Simulation summary

Formula; Space group; System; Method; Remark; Result
HfZrO3Te; -; freestanding sheet, uniaxial strain εxx = +1%, x ∥ shortest lattice vector; PET-MAD-S 1.6 (machine-learned potential); -; "strain energy 0.695 meV per atom; uniaxial stress (tension positive) 1.099 N/m"
InGa4AsSb4; R3m, no. 160; +1% (0001) biaxial strain; PET-OMat-S (machine-learned potential); -; "strain energy 1.770 meV per atom; mean in-plane normal stress in the tension-positive convention 0.924 GPa"
BiSbSTe2; -; freestanding sheet, +0.5% in-plane biaxial strain; PBE; -; "strain energy 0.252 meV per atom; mean normal membrane stress (tension positive) 0.383 N/m"
HfWTi3C5; R3m, no. 160; under uniaxial strain of +3% in the [0001] direction, other dimensions fixed; PET-OMAD-S (machine-learned potential); -; "strain energy 12.25 meV per atom; uniaxial tensile stress (negative in compression) 12.44 GPa"
ScCu3In2O6; C2/m, no. 12; uniaxial strain ∥ [010]: +0.5%; PBEsol; -; "strain energy 0.112 meV per atom; uniaxial tensile stress (negative in compression) 0.707 GPa"
ordered Mg0.5Zn0.5O; R-3m, no. 166; -1.5% (0001) biaxial strain; MACE-MPA-0 (machine-learned potential); -; "strain energy 4.797 meV per atom; mean in-plane normal stress in the tension-positive convention -5.285 GPa"
PdNi3Si4; Pm; +1.2% uniaxial strain along [001]; GFN1-xTB (tight binding); doubtful: it relaxed to a cell whose proportions differ from the given one's by over 8%; "strain energy 0.434 meV per atom; uniaxial tensile stress (negative in compression) 0.693 GPa"
LaCuOSe; P4/nmm; -1.6% biaxial strain in the (001) plane; MACE-MPA-0+D3(BJ) (machine-learned potential); -; "strain energy 3.951 meV per atom; mean in-plane normal stress in the tension-positive convention -2.330 GPa"
Zr3GeO8; I-42m, no. 121; +2.4% (001) biaxial strain; PET-OMat-S+D3(BJ) (machine-learned potential); -; "strain energy 17.89 meV per atom; mean in-plane normal stress in the tension-positive convention 10.51 GPa"
VPbS2; P63/mmc, no. 194; -2% (11-20) biaxial strain; rev-vdW-DF2; -; "strain energy 9.887 meV per atom; mean in-plane normal stress in the tension-positive convention -3.986 GPa"
TiSiC2; P63mc; -2% biaxial strain in the (0001) plane; PBE; -; "strain energy 10.51 meV per atom; mean in-plane normal stress in the tension-positive convention -7.312 GPa"
CoNi3Si8; C2/m, no. 12; +2% (100) biaxial strain; GFN1-xTB (tight binding); -; "strain energy 5.433 meV per atom; mean in-plane normal stress in the tension-positive convention 2.904 GPa"
GeHf3O8; C2; +2.25% shear strain between [001] and [010]; PET-OMat-S (machine-learned potential); -; "strain energy 0.836 meV per atom; τ_shear 0.448 GPa"
zincblende indium arsenide; F-43m, no. 216; (001)-plane biaxial strain: -3%, cell clamped out of plane; PBE; doubtful: it includes the strain energy of another functional's geometry; strain energy 49.92 meV per atom
MgZnIn4O8; F-43m, no. 216; -2% (001) biaxial strain; PET-OMat-S (machine-learned potential); -; "strain energy 5.962 meV per atom; mean in-plane normal stress in the tension-positive convention -3.798 GPa"
Co3Pd; Imm2, no. 44; -1.2% (010) biaxial strain; PET-OMat-S (machine-learned potential); -; "strain energy 4.016 meV per atom; mean in-plane normal stress in the tension-positive convention -4.559 GPa"
CuGaSeTe; I212121, no. 24; (001)-plane biaxial strain: +3%, cell clamped out of plane; LDA; -; "strain energy 18.20 meV per atom; mean in-plane normal stress in the tension-positive convention 3.886 GPa"
bromine trifluoride (BrF3); Cmc21, no. 36; (001)-plane biaxial strain: +1%, cell clamped out of plane; MACE-MPA-0+D3(BJ) (machine-learned potential); -; "strain energy 0.205 meV per atom; mean in-plane normal stress in the tension-positive convention 0.181 GPa"
IrPtSi4; P4/mmm, no. 123; under +3% shear between [100] and [001]; PET-OMat-S (machine-learned potential); -; "strain energy 0.839 meV per atom; τ_shear 0.562 GPa"
Sr2ZrRuO6; I4/m, no. 87; (100)-plane biaxial strain: -2.4%, cell clamped out of plane; MACE-MPA-0 (machine-learned potential); -; "strain energy 18.55 meV per atom; mean in-plane normal stress in the tension-positive convention -9.673 GPa"
rhombohedral bismuth(III) selenide; -; (0001)-plane biaxial strain: +2%, cell clamped out of plane; optB88-vdW; -; "strain energy 7.503 meV per atom; mean in-plane normal stress in the tension-positive convention 1.884 GPa"
CaCu5-type YCo5; -; +2.25% (0001) biaxial strain; PET-OMat-S (machine-learned potential); -; "strain energy 8.264 meV per atom; mean in-plane normal stress in the tension-positive convention 4.066 GPa"
BaPbZr2O6; Cm, no. 8; -0.75% (100) biaxial strain; PBEsol; -; "strain energy 1.450 meV per atom; mean in-plane normal stress in the tension-positive convention -1.989 GPa"
MgCd2ZnS4; P3m1; +1% biaxial strain in the (0001) plane; PBEsol; -; "strain energy 1.265 meV per atom; mean in-plane normal stress in the tension-positive convention 1.023 GPa"